{"formula": "one Co atom on free-standing graphene with a Stone-Wales defect", "xc": "RPBE on r²SCAN+rVV10 geometries", "remark": "not checked against measurements", "through-sheet diffusion barrier from where the atom lands [eV]": 2.56}
{"formula": "non-crystalline HfO2 with 6.7 surface OH groups per square nanometer", "case": "trimethoxy(propyl)silane adsorbed, 1.19 nm² cell", "xc": "transition-state theory on HSE06-D3(BJ)//r²SCAN+rVV10", "remark": "not checked against measurements; one patch of a glass that a learned potential made", "Arrhenius activation energy E_a,des for desorption of the intact molecule, T = 250 °C [eV]": 1.51, "log10 of the rate constant for non-dissociative desorption in s⁻¹ at 150 °C": 2.7, "log10 of the rate constant for non-dissociative desorption in s⁻¹ at 250 °C": 6.2, "log10 of the rate constant for non-dissociative desorption in s⁻¹ at 350 °C": 8.5, "log10 of the rate constant for non-dissociative desorption in s⁻¹ at 450 °C": 10.1}
{"formula": "M-phase (P21/c) ZrO2 (110) film with 8 layers of metal ions and vacuum on both sides", "case": "with 1 × (3 O replaced by 2 N) on each face per 39 Å² cell", "xc": "r²SCAN+rVV10", "remark": "not checked against measurements", "cation interlayer relaxation Δd_1,2 vs. bulk (counted from the surface inward, top and bottom averaged) [%]": -3.7, "cation interlayer relaxation Δd_2,3 vs. bulk (counted from the surface inward, top and bottom averaged) [%]": -2.5, "cation interlayer relaxation Δd_3,4 vs. bulk (counted from the surface inward, top and bottom averaged) [%]": 2.5, "cation interlayer relaxation Δd_4,5 vs. bulk (counted from the surface inward, top and bottom averaged) [%]": -0.6}
{"formula": "gas-phase dissociative ionization e⁻ + LaCl2(OMe) → LaCl(OMe) + Cl⁺ + 2 e⁻", "xc": "CCSD(T)//ωB97X-D3(BJ)", "remark": "not checked against measurements", "thermodynamic threshold energy at 0 K [eV]": 18.17}
{"formula": "gas-phase reaction TiCp2Me2 + NH3 → TiCp2Me(NH2) + CH4", "xc": "ωB97M-V//PBE0-D3(BJ)", "remark": "not checked against measurements; the barrier from the reactants' complex may be much higher", "single-step enthalpy of the transition state relative to separated reactants at 298 K [kJ mol⁻¹]": 140.3, "ΔG^‡ at 298 K, 1 bar for one step, referenced to isolated reactants [kJ mol⁻¹]": 188, "ΔG^‡ at 500 K, 1 bar for one step, referenced to isolated reactants [kJ mol⁻¹]": 221, "ΔG^‡ at 700 K, 1 bar for one step, referenced to isolated reactants [kJ mol⁻¹]": 253}
{"formula": "near-interfacial oxygen vacancy in the Al2O3/Ge(001) system", "case": "3.4 Å into the amorphous Al2O3 from interface 2, the lower (001) face of Ge against Al2O3, at a site bonded to 3 Al", "xc": "TASK", "remark": "one site in one model; a nearby site is lower; a lower state of another sort isn't counted; includes a wider rearrangement of the stack; not converged with the cell's size; a lower structure may be missing; the same calculation in HSE06 missed its lab check", "effective correlation energy U_eff at charge state +1 [eV]": -0.15}
{"formula": "the aqueous cleavage of the Y-O bond of YF2(H2O)-OY(OH)2(H2O) (a cluster model of Y2O3) by H2O2 (keeping its O-O bond)", "case": "3 further explicit waters, etchant at 1 mol/L, a path on which the metal first binds the new group", "xc": "ωB97M-V/SMD//B3LYP-D4", "remark": "this method missed its lab check; the metal has fewer neighbors than in many solids, so may react far more easily than its film; the metal may hold too few waters; ωB97M-V's barriers on metals are below measured ones; forms with a further bridge, which can be much lower, were left out", "Δ‡G at 25 °C (greatest increase from the reactants or any preceding local minimum) [kJ mol⁻¹]": 43.2, "lg(k/s⁻¹) per bond from Eyring theory at 25 °C and c(etchant) = 1 mol/L": 5.2}
{"formula": "bare tetragonal W2N(001), of the β-Mo2N type", "case": "reaction RuO4 → RuO3* + O*, 1.46 nm² cell", "xc": "r²SCAN+rVV10", "remark": "other bonds change too; the saddle may be that of another motion; the slab has a lower form", "QTAIM charge of the reacting W atom at the transition state [e]": 1.57, "QTAIM charge of the reacting Ru atom at the transition state [e]": 0.79, "QTAIM charge of the reacting O atom at the transition state [e]": -1.03}